First-principles data

Task: estimate the GGA-PBEsol result for WMoC (space group No. 156).
Answer: atomic volume 12.3 Å³/atom

Q: What does PET-OMat-S (machine-learned potential) give for CaPbTi2O5S (space group No. 38)?
A: The atomic volume is 15.2 Å³/atom.